OFR2 gives Sr<sub>2</sub>IrGe (space group Amm2) (remark: doubtful: it includes the strain energy of another functional's geometry) an E<sub>form</sub> of -0.50 eV/atom.

HSE predicts that TaTiHf<sub>2</sub>Nb<sub>2</sub>Si<sub>4</sub> (space group P2/m) has an E<sub>form</sub> of -0.85 eV/atom.

WC gives CdTl<sub>4</sub>P<sub>4</sub>S (space group R3m) an E<sub>form</sub> of 0.07 eV/atom.

PET-MAD-S 1.6 (machine-learned potential) predicts that Na3LiSr2Se4 (space group Cm) has an E<sub>form</sub> of -1.72 eV/atom.

r²SCAN gives Ca5STe4 (space group I-4m2) an E<sub>form</sub> of -1.76 eV/atom.

r²SCAN gives Sb<sub>3</sub>Te<sub>2</sub> (space group R-3m) an E<sub>form</sub> of -0.04 eV/atom.

DFT-LDA gives Hf2SnSSe5 (space group Cm) (remark: doubtful: it includes the strain energy of another functional's geometry) an E<sub>form</sub> of -0.98 eV/atom.

r²SCAN gives MgCdO<sub>2</sub> (space group R3m) an E<sub>form</sub> of -1.99 eV/atom.

PET-MAD-S 1.6 (machine-learned potential) predicts that BaCu2GaGe (space group I-4m2) has an E<sub>form</sub> of -0.25 eV/atom.

DFT-LDA gives Fe<sub>3</sub>Al<sub>2</sub>Si (space group P4/mmm) (remark: doubtful: it includes the strain energy of another functional's geometry) an E<sub>form</sub> of -0.51 eV/atom.

r²SCAN predicts that A15 Ti<sub>3</sub>Ir has an E<sub>form</sub> of -0.62 eV/atom.

GGA-PBEsol gives WTi<sub>2</sub>C<sub>3</sub> (space group Amm2) an E<sub>form</sub> of -0.16 eV/atom.

r²SCAN predicts that Y2PtAl3 (space group R-3m) has an E<sub>form</sub> of -0.88 eV/atom.

GGA-PBEsol gives CaNiSi<sub>2</sub> (space group P6<sub>3</sub>/mmc) an E<sub>form</sub> of -0.64 eV/atom.

GGA-PBEsol predicts that Pb<sub>4</sub>ZnS<sub>3</sub>Se<sub>2</sub> (space group R3m) has an E<sub>form</sub> of -0.50 eV/atom.

DFT-LDA predicts that V<sub>3</sub>Se<sub>2</sub> (space group I4/mmm) has an E<sub>form</sub> of -0.57 eV/atom.

r²SCAN predicts that AuAg2Sn (space group P4/mmm) has an E<sub>form</sub> of -0.01 eV/atom.

HSE gives PtPdAg<sub>4</sub> (space group Pmmm) an E<sub>form</sub> of -0.07 eV/atom.

r2SCAN+SOC predicts that PbSi<sub>6</sub>C (space group P3m1) has an E<sub>form</sub> of 0.47 eV/atom.

SCAN+rVV10 gives TiPt2Se5Te (space group Cm) an E<sub>form</sub> of -0.67 eV/atom.

r²SCAN predicts that SrInGaSnO6 (space group R3) has an E<sub>form</sub> of -2.14 eV/atom.

DFT-LDA gives Z-phase TaCrN an E<sub>form</sub> of -1.04 eV/atom.

MS2 gives AuInSn<sub>2</sub> (space group P4/mmm) an E<sub>form</sub> of -0.07 eV/atom.

GGA-PBEsol gives Cu2SiO3 (space group Imm2) an E<sub>form</sub> of -1.35 eV/atom.